First-principles data

Crystal & System & Theory & Remark & log10 of the equilibrium fractional coverage of the molecular (non-dissociated) precursor state at 250 °C, ignoring its reactions \\
\hline
SiOCH model surface of methylated a-SiO$_{2}$ (2.8 Si-CH$_{3}$/nm², 1.4 OH/nm²) & HCOOH adsorbed, 1.45 nm² surface unit cell, gas-phase pressure of 10 Pa & transition-state theory on HSE06-D3(BJ)//r²SCAN+rVV10 & not checked against measurements; one patch of a glass that a learned potential made; the slab may have a lower form & -5.7 \\
a-Si$_{3}$N$_{4}$ slab terminated by NH$_{2}$ (4.3 nm⁻²) and NH (4.3 nm⁻²) & HfCl4 adsorbed on a full inhibitor layer of benzotriazole (bound by benzotriazole + NH2* → C6H4N3* + NH3; 3.4 per nm²), 1.16 nm² surface unit cell, gas-phase pressure of 10 Pa & transition-state theory on r²SCAN+rVV10 & not checked against measurements; one patch of a glass that a learned potential made; the slab has a lower form; with estimated vibrations & -7.1 \\
bare Ru(0001) & bis(2,4-dimethylpentadienyl)ruthenium adsorbed on a full inhibitor layer of aniline (bound by aniline → C6H6N* + ½ H2; 1.9 per nm²), 1.57 nm² cell, gas at 10 Pa & transition-state theory on optB88-vdW//r²SCAN+rVV10 & not checked against measurements; with estimated vibrations & -4.6 \\
W(110) (clean surface) & Mo(CO)6 adsorbed on a full inhibitor layer of trimethoxy(propyl)silane (bound by Si(nPr)(OMe)3 → SiC5H13O2* + CH2O* + ½ H2; 2.0 per nm²), less one molecule per cell,, 1.48 nm² surface unit cell, gas-phase pressure of 10 Pa & transition-state theory on rev-vdW-DF2//r²SCAN+rVV10 & not checked against measurements; the reference layer relaxed to a lower form; with estimated vibrations & -9.2 \\
amorphous HfO2 with 6.7 OH per nm² & tetrakis(dimethylamido)hafnium adsorbed on a full inhibitor layer of 1,2,4-triazole (bound by triazole + OH* → C2H2N3* + H2O; 4.2 per nm²), less one molecule per cell,, 1.19 nm² cell, gas at 10 Pa & transition-state theory on HSE06-D3(BJ)//r²SCAN+rVV10 & not checked against measurements; one patch of a glass that a learned potential made; with estimated vibrations & -10.8 \\
bare Mo(110) & Mo(CO)6 adsorbed on a full inhibitor layer of hexanethiol (bound by HexSH → C6H13* + S* + ½ H2; 2.6 per nm²), 1.54 nm² cell, gas at 10 Pa & transition-state theory on r²SCAN+rVV10 & not checked against measurements; with estimated vibrations & -7.4 \\
Cu(110) (clean surface) & H2 adsorbed, 1.08 nm² surface unit cell, gas-phase pressure of 10 Pa & transition-state theory on rev-vdW-DF2//r²SCAN+rVV10 & this method missed its lab check on desorption & -9.8 \\